Simulation summary

HSE06 on r2SCAN+rVV10 geometries predicts that ZrO<sub>2</sub> with the monoclinic P21/c structure and dual cation substitution by Ca (3.12%) and Mo (3.12%) (stress-free, Zr<sub>30</sub>CaMoO<sub>64</sub> SQS supercell, one configuration) (remark: not checked against measurements) has a highest occupied electronic level measured from that of the polar Pca2_1 structure, with energies lined up at the anions of -0.03 eV and a ΔE<sub>C</sub> relative to the polar Pca21 phase (aligned at the anions) of -0.12 eV.
r2SCAN on r2SCAN+rVV10 geometries predicts that an O atom (in C9H17HfN2O3; bonded to H and O, and to Hf of the surface; donating an H bond to O) of the adsorbed product of the step O-Hf(C5H5)(NMe2)2* + O3 → O-Hf(C5H5)(NMe2)(NMeCH2-OOOH)* (earlier: HfCp(NMe2)3 binds at O-H and loses NMe2 as HNMe2) on hydroxylated monoclinic HfO2(-111), with 2.3 terminal OH and 2.3 bridging OH per nm² (coverage 0.76 per nm²) (remark: the product may have lower forms; less sure, as electrons probably drifted into a level that the hole pulls down) has a net Bader charge of the core-ionized oxygen atom, core-hole charge included of -0.46 e and a Bader electrons gained by the adsorbate upon core-hole creation (overestimates the charge transfer) of 0.20.
ωB97X-D3(BJ) predicts that gaseous Nb(O)H2⁺ (triplet, rearranged, cation of: dihydridooxoniobium) (remark: a ground state's spin is unsure) has an internuclear separation R(Nb–O) of 1.640 Å and a shortest Nb–H distance of 2.135 Å.
HSE06-D3//r2SCAN+rVV10 gives InMe3 adsorbed on bare α-Al2O3(0001) (intact molecule, surface coverage 0.73 nm^-2) (remark: not checked against measurements; at best metastable, as a reacted form is lower in r2SCAN+rVV10) a binding energy to the surface (negative if bound) of -1.26 eV.
r2SCAN with HSE06 band edges gives a N interstitial defect (N<sub>i</sub>) in monoclinic gallia (remark: a lower state may be missing; a charge may not be stable; the host's gap may be too narrow) a transition level ε(2+/+) measured from the VBM of 1.61 eV and a transition level ε(2+/+) measured down from the CBM of 2.58 eV.
LAK on r2SCAN geometries gives an O atom (bonded to 1 In, 1 Ga and 2 Zn; 3.85 Å from the defect) at interstitial H (charge -1; as H on metal; nearest metals Zn at 1.7 Å, In at 1.9 Å, Zn at 2.6 Å, Ga at 2.8 Å and Ga at 3.0 Å) in a-InGaZnO<sub>4</sub> model prepared by cooling at 270 K/ps (remark: such values missed their lab check; a learned potential made the glass; usually not the lowest form at this charge) a ¹⁷O QCC (C_Q) of 3.98 MHz.
DD-RSH-CAM predicts that substitutional Ce on the Mg site (Ce<sub>Mg</sub>) in magnesia (Fm-3m, cubic) (remark: less sure for a partly filled d or f shell; the host's gap may be too wide; not checked against measurements) has a transition level ε(2+/+) measured from the VBM of 4.35 eV, a transition level ε(2+/+) measured down from the CBM of 4.18 eV, a transition level ε(+/0) measured from the VBM of 8.13 eV and a transition level ε(+/0) measured down from the CBM of 0.40 eV.
PW6B95-D3(BJ)//ωB97X-D3(BJ) gives the reactant complex of the gas-phase oxidative addition Ir(acac)(CO) + N2H4 → Ir(acac)(NH2)2(CO) (singlet; acac: acetylacetonate) (remark: not checked against measurements) an enthalpy at 298 K with respect to the infinitely separated reactants of -201.4 kJ/mol.
transition-state theory on rev-vdW-DF2//r2SCAN+rVV10 gives tetrakis(dimethylamido)hafnium adsorbed on a full inhibitor layer of CF3COOH (bound by CF3COOH → C2O2F3* + ½ H2; 6.3 per nm²) on Ru(0001) (clean surface) (cell footprint 1.57 nm²) (remark: not checked against measurements; the adsorbed precursor is ionized, so this holds only at about one per cell; with estimated vibrations) an Arrhenius activation energy E<sub>a</sub>,des for desorption of the intact molecule, T = 250 °C of 0.69 eV, a log10 k<sub>des</sub> (k<sub>des</sub> in s⁻¹) for desorption of the intact molecule at 150 °C of 10.9 and a log10 k<sub>des</sub> (k<sub>des</sub> in s⁻¹) for desorption of the intact molecule at 250 °C of 12.5.
HSE06 gives Al<sub>0.83</sub>Sc<sub>0.17</sub>N in the wurtzite structure with 4.17% of its cations and 4.17% of its nitrogen atoms removed to form compensating vacancies (no applied stress, one SQS realization with cell contents Al<sub>38</sub>Sc<sub>8</sub>N<sub>46</sub>, uniformly poled (one domain)) an e<sub>33</sub> of 2.18 C/m², an e<sub>31</sub> of -0.72 C/m², an e<sub>15</sub> of -0.26 C/m² and an e31,f of -1.86 C/m².
r2SCAN+rVV10 predicts that an isolated slab with 8 metal-atom layers built from bulk P42/nmc ZrO<sub>2</sub> in the (112) orientation (orientation given for a 3.6 × 3.6 × 5.2 Å bulk cell, each surface carrying 1 adsorbed NH<sub>3</sub> per 37 Å²) (remark: not checked against measurements; it may have no barrier to the lower form; sensitive to the arrangement of H; only metastable) has a deviation of the cation interplanar spacing d_7,8 from its bulk value (planes indexed from the higher-vacuum-level surface) of -8.1 %.
HISS gives an N dangling bond (backed by two Si) near the interface of Si<sub>3</sub>N<sub>4</sub> on Si(001) (0.1 Å into the amorphous Si3N4 from interface 1, total charge +1, reaction: N-H → bare N + H in a nearby bond) (remark: one path at one site in one model; a carrier stays in the bands, so the reacting atoms have another charge; not checked against measurements) a forward activation energy of 2.76 eV, a reverse barrier of 0.95 eV and a total-energy change from initial to final state of 1.81 eV.
optB88-vdW//r2SCAN+rVV10 gives the reaction HfCp(NMe2)3 → Hf(C5H5)(NMe2)2* + NMe2* (HfCp(NMe2)3 = (cyclopentadienyl)tris(dimethylamido)hafnium) at a full inhibitor layer of N,N-dimethylaniline (bound by PhNMe2 → C8H10N* + ½ H2; 2.0 per nm²) on W(110) (clean surface) (cell footprint 1.48 nm²) (remark: not checked against measurements; from a constrained structure, not a true saddle) a ΔE<sub>TS</sub> (vs. separated reactants) of 5.64 eV, an activation barrier from the adsorbed state of 6.74 eV and a shift of the transition-state energy by the inhibitor, inhibited less uninhibited surface, each at its best site of 7.87 eV.
PBE0-D3(BJ)//ωB97X-D3(BJ) predicts that gas-phase BCl<sub>3</sub> fragmenting into BCl<sub>2</sub> and atomic chlorine (remark: not checked against measurements) has a BDE at 0 K of 5.01 eV.
LDA gives h-BN-like GaN with 4.17% B substitution on the cation sublattice, layers constrained to be planar (pinned to the wurtzite polymorph's (0001) surface mesh, biaxial in-plane strain of +1%, cation disorder from a single Ga<sub>46</sub>B<sub>2</sub>N<sub>48</sub> SQS) (remark: not checked against measurements) a cell parameter a of 3.158 Å and a unit-cell edge c of 5.001 Å.
r2SCAN+rVV10 predicts that one N2 molecule in densified a-SiO<sub>2</sub> (at the saddle point of the hop through one cell's limiting aperture, a ring window of 8 Si and 8 O atoms, centered 1.95 Å from the closest atom of the undeformed glass, nearest contact N–O 2.39 Å) (remark: the glass is a bond-switching model) has a net charge of the molecule from Bader analysis of -0.03 e, a length of the intramolecular bond (r<sub>intra</sub>) of 1.112 Å, a maximum atomic displacement of the glass of 0.53 Å and a strain energy of the glass network of 0.53 eV.
PBEsol on HSE06 geometries gives interstitial N in 4H-SiC (P63mc) (4H polytype, charge 0, spin 1/2, about Cs symmetry, nucleus: Si with 4 C at 1.85 to 1.89 Å, 4.4 Å from the atom with the most spin, mean of 2 alike) (remark: the isotropic part lacks core polarization) a Si-29 contact hyperfine constant of -15.0 MHz and a ²⁹Si anisotropic hyperfine parameter b (with A∥ = a + 2b) of -1.52 MHz.
r2SCAN-D4//ωB97X-D3(BJ) predicts that the gas-phase dissociation Ni(MeCp)(OH) → Ni(OH) + MeCp (remark: not checked against measurements) has a BDE at 0 K of 3.62 eV.
HSE06 predicts that an O atom (bonded to 2 Si at 1.61 Å with an angle of 152°; 5.7 Å into the amorphous SiO2 from the interface) in a stack of SiO<sub>2</sub>-on-Si<sub>3</sub>N<sub>4</sub> structure (model no. 2) (remark: one small model of the interface) has a q<sub>IAO</sub>(O) in the ground state of -0.94 e.
r2SCAN predicts that Co migration by the vacancy mechanism in RuAl (Pm-3m) (on Al's site, paired with a vacancy of Al, rich limits set by the pure elements or spontaneous vacancies, ignoring other compounds) (remark: this method missed its lab check; an upper bound; the vacancy wasn't relaxed in its final electronic state; diffusion in real samples may be far faster) has an E<sub>a</sub> for diffusion, equilibrium c<sub>v</sub>, Ru-rich of 5.90 eV and an E<sub>a</sub> for diffusion, equilibrium c<sub>v</sub>, Al-rich of 7.32 eV.
HSE06-D3(BJ)//r2SCAN+rVV10 with a ωB97M-V cluster correction gives the reaction GeH3* + H* → GeH2* + H2(g) (elimination from an adsorbed fragment; the group's H leaves with the other site's H) at two bonded surface atoms (Ge-GeH3 and Ge-H) on otherwise H-covered Si(110) (1.25 nm² cell) (remark: not checked against measurements; may be too high, as the path was followed without spin) an activation barrier of 2.28 eV.
r2SCAN+rVV10//rev-vdW-DF2 gives SiH(CH<sub>3</sub>)<sub>2</sub>* dissociation to Si(CH<sub>3</sub>)<sub>2</sub>* + H* at the (111) surface of nickel (remark: the same calculation in rev-vdW-DF2 missed its lab check) a reaction barrier measured from the adsorbed reactant of 0.03 eV.
scalar-relativistic r2SCAN gives a neutral Ar atom interacting with a neutral W atom in vacuum (lowest state identified, atoms colliding head-on, vs. initial relative kinetic energy) (remark: not checked against measurements) a distance of closest approach r<sub>0</sub> at E = 300 eV of 0.836 Å, a distance of closest approach r<sub>0</sub> at E = 1000 eV of 0.598 Å and a distance of closest approach r<sub>0</sub> at E = 3000 eV of 0.4239 Å.
r2SCAN+rVV10 gives the band of the scissor of CH2 bonded to C and N (mixed with the antisymmetric deformation of CH3 bonded to C; antisymmetric deformation of CH3 bonded to N; 2 modes per cell) at the reacting site after the step Si-H* + Hf(NEtMe)4 → Si-Hf(NEtMe)3* + HNEtMe on H-passivated Si(100)-2×1 surface made up of H–Si–Si–H dimers (cell covering 1.2 square nanometres) (remark: not checked against measurements; this method's intensities are noisy on Si and Ge, and weak ones by twofold or more; the product may have lower forms) a per-cell infrared absorption intensity for light polarized normal to the surface of 2.1 km/mol.
PBEsol gives ordered Mg<sub>0.5</sub>Cd<sub>0.5</sub>Ag (Fm-3m, cubic) (geometry optimized at the r²SCAN level) an average carrier speed at the Fermi level of 14.0 ×10⁵ m/s.
transition-state theory on optB88-vdW//r2SCAN+rVV10 predicts that the reaction N-H* + Hf(MeCp)2Me(OMe) → N-Hf(MeCp)2Me* + MeOH (Hf(MeCp)2Me(OMe) = methoxo(methyl)bis(methylcyclopentadienyl)hafnium) at a full inhibitor layer of acetylacetone (enol) (bound by Hacac + NH2* → C5H7O2* + NH3; 3.4 per nm²), less one molecule per cell, on amorphous Si<sub>3</sub>N<sub>4</sub>, surface groups: 4.3 NH<sub>2</sub>/nm² + 4.3 NH/nm² (1.16 nm² slab cell, gas phase at 10 Pa) (remark: not checked against measurements; a higher saddle may lie on the way; a spectator ligand has slipped on or left its metal; its edge-sharing tetrahedra may be unusually reactive; one patch of a glass that a learned potential made; the slab has a lower form; with estimated vibrations) has a log10 of the forward rate constant from the adsorbed state (s⁻¹) at 250 °C of -22.1.
rev-vdW-DF2 gives an adlayer of atomic Si on Si/Ti-terminated C54-TiSi2(131) (axes a < b < c) (1.11 nm² of surface per periodic cell) (remark: not checked against measurements) a mean energy of formation per adsorbate from SiH<sub>4</sub>(g) and H<sub>2</sub>(g) at 0.9 per nm² of -0.83 eV, a mean energy of formation per adsorbate from SiH<sub>4</sub>(g) and H<sub>2</sub>(g) at 2.7 per nm² of -0.78 eV, a mean energy of formation per adsorbate from SiH<sub>4</sub>(g) and H<sub>2</sub>(g) at 8.1 per nm² of -0.42 eV, a mean energy of formation per adsorbate from SiH<sub>4</sub>(g) and H<sub>2</sub>(g) at 10.9 per nm² of -0.39 eV, a mean energy of formation per adsorbate from SiH<sub>4</sub>(g) and H<sub>2</sub>(g) at 13.6 per nm² of -0.36 eV and a mean energy of formation per adsorbate from SiH<sub>4</sub>(g) and H<sub>2</sub>(g) at 16.3 per nm² of -0.25 eV.
HSE06 ΔSCF on r2SCAN+rVV10 geometries predicts that a C atom (in C2H3O2; bonded to 2 O and C) of reacted acetic acid (split into C2H3O2 (on Al) and H (on N)) on clean AlN(10-10) surface (adsorbed at a surface density of 1.08 × 10¹⁴ per cm²) (remark: its lab check passed, but had no case like this; other products may be lower; less sure, as electrons probably drifted into a level that the hole pulls down) has an E<sub>B</sub>(C 1s) (adsorbate-free surface E<sub>vac</sub> = 0, calibrated to one experimental line) of 294.34 eV.
PBE0-D3(BJ)//ωB97X-D3(BJ) gives the gas-phase reaction CoCp(CO) + C6H5OH → CoH(OC6H5)Cp(CO) (second reactant: a molecular model of a phenolic hydroxyl; surface modeled: an oxidised carbon mask, or a resist) (remark: not checked against measurements) a Δ<sub>r</sub>H(298 K) of 36.3 kJ/mol.
PBEsol gives nitrogen atoms inserted at random interstitial positions in nickel disilicide (Fm-3m, cubic) (N<sub>defects</sub>/N<sub>sites</sub> = 2.9/100) a d<sub>min</sub>(N–N) of 2.66 Å, a d<sub>min</sub>(N–Ni) of 1.84 Å, a d<sub>min</sub>(N–Si) of 1.69 Å, a d<sub>min</sub>(Ni–Ni) of 3.36 Å, a d<sub>min</sub>(Ni–Si) of 2.16 Å and a d<sub>min</sub>(Si–Si) of 2.37 Å.
ωB97M-V/C-PCM//B3LYP-D4 predicts that the formation of SiH<sub>3</sub>(OH) and SiF(OH)(NHSiH<sub>3</sub>)<sub>2</sub> from HF and Si(OH)(OSiH<sub>3</sub>)(NHSiH<sub>3</sub>)<sub>2</sub> in aqueous solution (pure water as a continuum only, non-dissociated solutes at 1 mol/L) (remark: checked against only a few measurements) has a Δ<sub>r</sub>G(25 °C) of -27.1 kJ/mol.
PBE0-D3(BJ) gives the gas-phase reaction Ti(tBu)4 → Ti(tBu)3 + tBu a length of the Ti-C bond to the dissociating ligand before dissociation of 2.130 Å, an overall Wiberg-Mayer bond order between the leaving ligand and the rest of the complex of 0.78, a relaxed force constant of the bond that breaks of 153 N/m, a Σq_Bader over the atoms of the leaving ligand, reactant state of -0.47 e and a ΔE<sub>elec</sub> for dissociation into unrelaxed fragments of 277 kJ/mol.